With r²SCAN, we obtain for TiScS3 (space group C2/m, no. 12) a Sc 3d PDOS at EF (states/eV/Sc atom) of 0.19, a Ti 3d PDOS at EF (states/eV/Ti atom) of 0.97 and a S 3p PDOS at EF (states/eV/S atom) of 0.052. With r²SCAN, we obtain for La2Co2SnGeC (space group Cm) a La 5d PDOS at EF (states/eV/La atom) of 0.51, a La 4f PDOS at EF (states/eV/La atom) of 0.075, a Co 3d PDOS at EF (states/eV/Co atom) of 0.81, a Sn 5s PDOS at EF (states/eV/Sn atom) of 0.014, a Sn 5p PDOS at EF (states/eV/Sn atom) of 0.37 and a Ge 4s PDOS at EF (states/eV/Ge atom) of 0.017. With r²SCAN, we obtain for PbCuLa (space group P63/mmc, no. 194) a La 5d PDOS at EF (states/eV/La atom) of 0.29, a La 4f PDOS at EF (states/eV/La atom) of 0.026, a Cu 3d PDOS at EF (states/eV/Cu atom) of 0.040, a Pb 6s PDOS at EF (states/eV/Pb atom) of 0.004 and a Pb 6p PDOS at EF (states/eV/Pb atom) of 0.083. With r²SCAN, we obtain for SnRh8Y3 (space group R3m, no. 160) an Y 4d PDOS at EF (states/eV/Y atom) of 0.34, a Rh 4d PDOS at EF (states/eV/Rh atom) of 0.80, a Sn 5s PDOS at EF (states/eV/Sn atom) of 0.15 and a Sn 5p PDOS at EF (states/eV/Sn atom) of 0.24. With r²SCAN, we obtain for VNi8B2 (space group C2/m) a V 3d PDOS at EF (states/eV/V atom) of 0.92, a Ni 3d PDOS at EF (states/eV/Ni atom) of 0.52 and a B 2p PDOS at EF (states/eV/B atom) of 0.17. With r²SCAN, we obtain for BiSn3In3 (space group P-1, no. 2) an In 5s PDOS at EF (states/eV/In atom) of 0.073, an In 5p PDOS at EF (states/eV/In atom) of 0.34, a Sn 5s PDOS at EF (states/eV/Sn atom) of 0.072, a Sn 5p PDOS at EF (states/eV/Sn atom) of 0.42, a Bi 6s PDOS at EF (states/eV/Bi atom) of 0.045 and a Bi 6p PDOS at EF (states/eV/Bi atom) of 0.51. With r²SCAN, we obtain for CoMg3La4 (space group P4/mmm, no. 123) a La 5d PDOS at EF (states/eV/La atom) of 1.06, a La 4f PDOS at EF (states/eV/La atom) of 0.092 and a Co 3d PDOS at EF (states/eV/Co atom) of 0.24. Calculations on Sn2In2LaBa (space group P-3m1, no. 164) with r²SCAN yield a Ba 5d PDOS at EF (states/eV/Ba atom) of 0.44, a La 5d PDOS at EF (states/eV/La atom) of 0.56, a La 4f PDOS at EF (states/eV/La atom) of 0.077, an In 5s PDOS at EF (states/eV/In atom) of 0.066, an In 5p PDOS at EF (states/eV/In atom) of 0.23 and a Sn 5s PDOS at EF (states/eV/Sn atom) of 0.007. Calculations on Cu4Nb4TaSi4 (space group I4/m, no. 87) with r²SCAN yield a Ta 5d PDOS at EF (states/eV/Ta atom) of 0.29, a Nb 4d PDOS at EF (states/eV/Nb atom) of 0.57, a Cu 3d PDOS at EF (states/eV/Cu atom) of 0.078 and a Si 3p PDOS at EF (states/eV/Si atom) of 0.095. Calculations on Ag2PdMg3 (space group P4/mmm, no. 123) with r²SCAN yield a Pd 4d PDOS at EF (states/eV/Pd atom) of 0.15 and an Ag 4d PDOS at EF (states/eV/Ag atom) of 0.027. Calculations on Tl2Rb2Te3 (space group C2/m, no. 12) with r²SCAN+rVV10 yield a Tl 6s PDOS at EF (states/eV/Tl atom) of 0.014, a Tl 6p PDOS at EF (states/eV/Tl atom) of 0.004, a Te 5s PDOS at EF (states/eV/Te atom) of 0.001 and a Te 5p PDOS at EF (states/eV/Te atom) of 0.032. With r²SCAN, we obtain for PtRh6Ni2 (space group C2/m, no. 12) a Ni 3d PDOS at EF (states/eV/Ni atom) of 1.20, a Rh 4d PDOS at EF (states/eV/Rh atom) of 1.29 and a Pt 5d PDOS at EF (states/eV/Pt atom) of 0.84. With r²SCAN+rVV10, we obtain for BiLa4Te7 (space group P-4m2, no. 115) a La 5d PDOS at EF (states/eV/La atom) of 0.10, a La 4f PDOS at EF (states/eV/La atom) of 0.041, a Bi 6s PDOS at EF (states/eV/Bi atom) of 0.016, a Bi 6p PDOS at EF (states/eV/Bi atom) of 0.43, a Te 5s PDOS at EF (states/eV/Te atom) of 0.011 and a Te 5p PDOS at EF (states/eV/Te atom) of 0.13. With r²SCAN, we obtain for NiPt4Au (space group P4/mmm) a Ni 3d PDOS at EF (states/eV/Ni atom) of 0.68, a Pt 5d PDOS at EF (states/eV/Pt atom) of 0.65 and an Au 5d PDOS at EF (states/eV/Au atom) of 0.18. Calculations on La3Rh4In2 (space group C2/m) with r²SCAN yield a La 5d PDOS at EF (states/eV/La atom) of 0.60, a La 4f PDOS at EF (states/eV/La atom) of 0.065, a Rh 4d PDOS at EF (states/eV/Rh atom) of 0.39, an In 5s PDOS at EF (states/eV/In atom) of 0.052 and an In 5p PDOS at EF (states/eV/In atom) of 0.54. With r²SCAN+rVV10, we obtain for AuBa7Sb2O2 (space group I4/mmm, no. 139) a Ba 5d PDOS at EF (states/eV/Ba atom) of 0.15, an Au 5d PDOS at EF (states/eV/Au atom) of 0.013, a Sb 5s PDOS at EF (states/eV/Sb atom) of 0.001, a Sb 5p PDOS at EF (states/eV/Sb atom) of 0.016 and an O 2p PDOS at EF (states/eV/O atom) of 0.001. Calculations on SnAg2AsS4 (space group P1, no. 1) with r²SCAN yield an Ag 4d PDOS at EF (states/eV/Ag atom) of 0.24, a Sn 5s PDOS at EF (states/eV/Sn atom) of 0.65, a Sn 5p PDOS at EF (states/eV/Sn atom) of 0.26, an As 4s PDOS at EF (states/eV/As atom) of 0.083, an As 4p PDOS at EF (states/eV/As atom) of 0.23 and a S 3p PDOS at EF (states/eV/S atom) of 0.62. With r²SCAN, we obtain for Sn3GaCu4La2 (space group P-4m2, no. 115) a Sn 5p PDOS at EF (states/eV/Sn atom) of 0.37. Calculations on In2Au6Ca (space group C2/m, no. 12) with r²SCAN yield a Ca 3d PDOS at EF (states/eV/Ca atom) of 0.24, an Au 5d PDOS at EF (states/eV/Au atom) of 0.053, an In 5s PDOS at EF (states/eV/In atom) of 0.11 and an In 5p PDOS at EF (states/eV/In atom) of 0.29. With r²SCAN, we obtain for In4Y3 (space group Immm, no. 71) an Y 4d PDOS at EF (states/eV/Y atom) of 0.78, an In 5s PDOS at EF (states/eV/In atom) of 0.020 and an In 5p PDOS at EF (states/eV/In atom) of 0.23. Calculations on CoPt5As (space group P4/mmm) with r²SCAN yield a Co 3d PDOS at EF (states/eV/Co atom) of 0.40, a Pt 5d PDOS at EF (states/eV/Pt atom) of 0.40, an As 4s PDOS at EF (states/eV/As atom) of 0.030 and an As 4p PDOS at EF (states/eV/As atom) of 0.17. Calculations on Fe4Ni3 (space group P-1) with r²SCAN yield a Fe 3d PDOS at EF (states/eV/Fe atom) of 0.65 and a Ni 3d PDOS at EF (states/eV/Ni atom) of 0.49. With r²SCAN, we obtain for NbFeB (space group P-62m) a Nb 4d PDOS at EF (states/eV/Nb atom) of 0.49, a Fe 3d PDOS at EF (states/eV/Fe atom) of 0.54 and a B 2p PDOS at EF (states/eV/B atom) of 0.13. With r²SCAN+rVV10, we obtain for Am2CePo3 (space group Immm, no. 71) a Ce 5d PDOS at EF (states/eV/Ce atom) of 0.58, a Ce 4f PDOS at EF (states/eV/Ce atom) of 2.11, an Am 6d PDOS at EF (states/eV/Am atom) of 0.32, an Am 5f PDOS at EF (states/eV/Am atom) of 0.099 and a Po 6p PDOS at EF (states/eV/Po atom) of 0.036. Calculations on Ba2AuAt (space group R-3m) with r²SCAN+rVV10 yield a Ba 5d PDOS at EF (states/eV/Ba atom) of 0.32, an Au 5d PDOS at EF (states/eV/Au atom) of 0.007 and an At 6p PDOS at EF (states/eV/At atom) of 0.021. With r²SCAN, we obtain for SnPd12Mg3 (space group P4/mmm, no. 123) a Pd 4d PDOS at EF (states/eV/Pd atom) of 0.85, a Sn 5s PDOS at EF (states/eV/Sn atom) of 0.12 and a Sn 5p PDOS at EF (states/eV/Sn atom) of 0.21. Calculations on FeZrAs2 (space group P4/nmm, no. 129) with r²SCAN yield a Zr 4d PDOS at EF (states/eV/Zr atom) of 0.72, a Fe 3d PDOS at EF (states/eV/Fe atom) of 0.67, an As 4s PDOS at EF (states/eV/As atom) of 0.023 and an As 4p PDOS at EF (states/eV/As atom) of 0.12. Calculations on Zn9Cu4Sr (space group I4/mcm, no. 140) with r²SCAN yield a Sr 4d PDOS at EF (states/eV/Sr atom) of 0.83, a Cu 3d PDOS at EF (states/eV/Cu atom) of 0.099 and a Zn 3d PDOS at EF (states/eV/Zn atom) of 0.008. With r²SCAN, we obtain for Pt3Mn2Ti (space group Cmmm, no. 65) a Ti 3d PDOS at EF (states/eV/Ti atom) of 1.12, a Mn 3d PDOS at EF (states/eV/Mn atom) of 0.26 and a Pt 5d PDOS at EF (states/eV/Pt atom) of 0.21. With r²SCAN, we obtain for CaAu2In (space group P63/mmc) a Ca 3d PDOS at EF (states/eV/Ca atom) of 0.29, an Au 5d PDOS at EF (states/eV/Au atom) of 0.058, an In 5s PDOS at EF (states/eV/In atom) of 0.057 and an In 5p PDOS at EF (states/eV/In atom) of 0.66. With r²SCAN, we obtain for Cr4CdSe8 (space group F-43m, no. 216) a Cd 4d PDOS at EF (states/eV/Cd atom) of 0.011, a Cr 3d PDOS at EF (states/eV/Cr atom) of 0.18 and a Se 4p PDOS at EF (states/eV/Se atom) of 0.21. With r²SCAN+U+rVV10, we obtain for CrBiO4 (space group P2/c, no. 13) a Bi 6s PDOS at EF (states/eV/Bi atom) of 0.009, a Bi 6p PDOS at EF (states/eV/Bi atom) of 0.036, a Cr 3d PDOS at EF (states/eV/Cr atom) of 0.17 and an O 2p PDOS at EF (states/eV/O atom) of 0.030.